First-principles data

Crystal & Case & Functional & Remark & Overall energy barrier without zero-point correction [eV] \\
\hline
H out-diffusion at the Mo(110) surface & adsorbate density 14.3 H nm⁻² (8/cell), subsurface-to-surface path of the weakest-bound atom between its lowest-energy sites, initial depth up to 2.15 Å, remaining adsorbates on the surface & RPBE on rescaled rev-vdW-DF2 geometries & not checked against measurements; the saddle leads to a state with another adatom moved & 0.09 \\
inward diffusion of C at the Si-terminated C54-TiSi2(111) surface & axes a < b < c, 1.5 C atoms/nm², from its most stable site up to 2.15 Å deep to that 2.15 to 4.3 Å deep & BEEF-vdW on rescaled rev-vdW-DF2 geometries & not checked against measurements; the clean surface is partly reconstructed; a host atom moved far off its site & 1.06 \\